## cubic In$_{2}$O$_{3}$ (space group Ia-3) in which P replaces 3.12% of the In atoms (9.5×10²⁰ cm⁻³), periodic supercell, dopant charge state q = 0, site next to 6 O, undoped r2SCAN cell parameters, site point group 2, SOC not included
HSE06 on r²SCAN geometries results
remark: not checked against measurements
shift on doping of the fourth-lowest level into which the valence band edge splits: -0.005 eV
spectral weight of the fourth-lowest level into which the valence band edge splits: 10 %

## F-doped cubic SrTiO$_{3}$ (Pm-3m) with 4.17% of the O sites substituted (2.1×10²¹ cm⁻³), periodic dopants in the neutral charge state, lattice vectors of the r2SCAN-relaxed undoped host, spin-orbit effects omitted
r2SCAN results
remark: not checked against measurements; forms that distort the whole host were lower
shift on doping of the fourth-lowest level into which the valence band edge splits: 0.006 eV
spectral weight of the fourth-lowest level into which the valence band edge splits: 33 %